Simulation summary

Compound  System  Theory  Remark  Lower limit of log10 of the uptake rate on TaN(100) over that on SiO2 (150 °C)  Lower limit of log10 of the uptake rate on TaN(100) over that on SiO2 (250 °C)  Lower limit of log10 of the uptake rate on TaN(100) over that on SiO2 (350 °C)  Upper limit of log10 of the uptake rate on TaN(100) over that on SiO2 (150 °C)  Upper limit of log10 of the uptake rate on TaN(100) over that on SiO2 (250 °C)  Upper limit of log10 of the uptake rate on TaN(100) over that on SiO2 (350 °C)
bare cubic TaN(100), distorted versus amorphous SiO2 with 4.1 OH per nm²  initial uptake of Mo(C6H6)2 with no inhibitor, precursor partial pressure 10 Pa  transition-state theory on r²SCAN+rVV10 (no better than guessing on published processes)  this method missed its lab check on sticking probabilities; first steps on ideal surfaces, not a film's selectivity; one patch of a glass that a learned potential made; the limits are for a further step that takes 1 s or no time; the slab has a lower form; this approach missed its lab check on selectivity; uptake on SiO2 may be too low; uptake on TaN(100) is rough  4.4  4.4  4.4  7.3  9.4  10.7